According to DFT-r2SCAN, Ca₅In₄Al in P4/mmm, No. 123 has a shear modulus μ of 23.5 GPa, a Young's modulus of 58.4 GPa, a Poisson's ratio of 0.24, a ρ_calc of 4.11 g/cc, a bulk modulus B of 38.1 GPa and a universal anisotropy factor AU of 3.2.